Calculated properties

Formula & Symmetry & Case & Method & λep & Electronic mean free path ℓ at 300 K [nm] \\
\hline
Nb1 W1 Zr1 & #74 & constrained to the NbVW lattice & GGA-PBEsol & 0.577 & 3.862 \\